Computed values

| compound | case | functional | remark | lattice parameter a [Å] | unit cell parameter b [Å] | length of lattice vector c [Å] | formula-unit volume [Å³] |
|---|---|---|---|---|---|---|---|
| 1 Zr_Mg + 1 V_Mg in 16-formula-unit rock-salt MgO | minimum-energy configuration among those sampled, fully optimized, I4/mmm symmetry, a ≤ b ≤ c in pseudocubic notation | r2SCAN+rVV10 | not checked against measurements | 4.217 | 4.217 | 4.252 | 18.91 |